r2SCAN on r2SCAN+rVV10 geometries predicts that the reaction Ta-O + NH3 → Ta-NH2 + H-O of one molecule with one Ta-O bond in Ta2O5 in the amorphous state (for one 2.04 Å Ta–O bond chosen for its low-energy transition state, attacked Ta coordinated by 6 O, leaving O by 2 Ta, Ta–O–Ta angle 159°) (remark: not checked against measurements; a learned potential made the glass; other bonds change too; the search is unsure in glasses with a metal; includes a lasting rearrangement of the glass) has an E(pre-reaction complex) − E(empty glass) − E(free molecule) of -0.48 eV.
r2SCAN+rVV10 predicts that Cl2 on a TiN(111) slab whose next N layer is fully exchanged for O (molecular adsorption, coverage 1.08 nm⁻²) (remark: an idealized termination; at best metastable, as a reacted form is lower in r2SCAN+rVV10) has a closest-contact distance between adsorbate Cl and surface Ti atoms not bonded to each other of 3.82 Å and a largest Δd(Cl-Cl) on adsorption of 0.000 Å.
DFT-r2SCAN predicts that wurtzite GaN alloyed with Sc at 50% of the cation sites ((0001) film, εxx = εyy = -1%, single SQS cell (Ga24Sc24N48), single ferroelectric domain) (remark: not checked against measurements) has an elastic tensor component C11 of 269 GPa, an elastic tensor component C12 of 148 GPa, an elastic tensor component C13 of 130 GPa, an elastic tensor component C33 of 183 GPa and an elastic tensor component C44 of 75 GPa.
transition-state theory with Eckart tunneling on ωB97M-V//ωB97X-D3(BJ) predicts that the gas-phase protolysis IrF6 + CH3OH → Ir(CH3O)F5 + HF (remark: this method missed its lab check on rates; strong spin-orbit coupling is left out) has a log10 k at 100 °C (high-pressure limit, k in cm³ molecule⁻¹ s⁻¹) of -22.6, a log10 k at 200 °C (high-pressure limit, k in cm³ molecule⁻¹ s⁻¹) of -20.4, a log10 k at 300 °C (high-pressure limit, k in cm³ molecule⁻¹ s⁻¹) of -18.8 and a log10 k at 400 °C (high-pressure limit, k in cm³ molecule⁻¹ s⁻¹) of -17.7.
rev-vdW-DF2 gives CH3CHC adsorbate on Ni-terminated δ-Ni2Si(100) (lattice axes b < a < c) (remark: this method missed its lab check) a reaction energy of formation from gaseous CH4 and gaseous H2 of 2.77 eV.
ωB97X-D3(BJ) gives gaseous ZnEt(SMe)⁺ (doublet, cation of: ethyl(methanethiolato)zinc) a centre-to-ligand Zn–C distance of 1.937 Å, a Zn-S internuclear distance of 2.336 Å and a carbon–zinc–sulfur angle of 179 °.
RPBE//rev-vdW-DF2 predicts that the elementary step C2H2_ad → 2 CH_ad on Si-terminated NiSi2(111) (remark: not checked against measurements) has a reaction energy at infinite separation of the adsorbed species of 1.06 eV.
harmonic transition-state theory on r2SCAN+rVV10//rev-vdW-DF2 predicts that AlCl3* dissociation to AlCl2* + Cl* on the Al3Sc(111) surface exposing both Al and Sc (remark: the same calculation in rev-vdW-DF2 missed its lab check on barriers) has a base-10 logarithm of the forward reaction rate constant in s⁻¹ at 200 °C of 11.3, a base-10 logarithm of the forward reaction rate constant in s⁻¹ at 300 °C of 11.5, a base-10 logarithm of the forward reaction rate constant in s⁻¹ at 400 °C of 11.7, a log10 of the backward rate constant in site⁻¹ s⁻¹ at 300 °C and unit coverages of 9.2 and a log10 γ at 300 °C, γ = reaction probability per gas-surface collision of 0.0.
DFT-HSE06 gives a Pt atom occupying a Si lattice site in alpha-quartz silica (most stable geometry for each charge state) (remark: a doubtful state; depends on the cell's size; not checked against measurements) a pressure coefficient of the (0/-1) transition level relative to the valence band maximum of 80 meV/GPa and a d(EC − ET)/dp, 0/-1 level of 25 meV/GPa.
optB88-vdW//r2SCAN+rVV10 predicts that the reaction Hf(NMe2)4 → C8H23HfN4* + H* (by C-H scission; Hf(NMe2)4 = tetrakis(dimethylamido)hafnium) at a full inhibitor layer of methoxytrimethylsilane (bound by SiMe3(OMe) → SiC4H11O* + ½ H2; 2.7 per nm²), less one molecule per cell, on bare W(110) (1.48 nm² cell) (remark: not checked against measurements; its electronic state is in doubt) has an activation energy from the adsorbed state of 0.86 eV.
DFT-PBEsol predicts that polar orthorhombic (Pca21) ZrO2 with Y on 6.25% of the cation sites, Ge on 3.12% of the cation sites and compensating vacancies on 1.56% of the O sites (stress-free, one quasi-random Zr29Y2GeO63 cell, single domain, axis 1 the long one and 3 along the polarization as counted from fluorite) (remark: not checked against measurements; functionals disagree widely) has a 33 component of the piezoelectric strain tensor d of -1.9 pm/V and a film piezoelectric modulus d33,f under substrate clamping, along c of -3.37 pm/V.
HSE06 on r2SCAN+rVV10 geometries gives a free-standing (010) film of 6 cation layers cut from monoclinic (P21/c) ZrO2 (with 2 HCl taken up on each face per 27 Å² cell) (remark: not checked against measurements; sensitive to the arrangement of H) an unsigned vacuum potential jump ΔV_vac between opposite faces of 0.00 eV and an ionization energy shift with respect to the bare film (referenced to the bulk band edge, average of both faces) of 0.43 eV.